[DFT (r2SCAN)] NiAs-type IrSn [P63/mmc], (20-21) surface: workfunction = 4.44 eV
[DFT (r2SCAN)] TaNiAs(1 0 0) surface [Pnma, #62], non-spin-polarized: workfunction = 4.11 eV